Simulation summary

Calculations on ordered Na2AgBr2.5Cl0.5 (space group Cmmm, #65) with r2SCAN+D3(BJ)-ATM (remark: doubtful: it includes the strain energy of another functional's geometry) yield a mixing energy relative to Na2AgCl3 and Na2AgBr3 in the I4/mmm structure of 9.318 meV atom⁻¹.